First-principles data

Compound	Space group	Functional	Remark	Highest optical phonon frequency at Γ [cm-1]
TaWB	No. 63	PET-MAD-S 1.6 (machine-learned potential)	without LO-TO splitting	614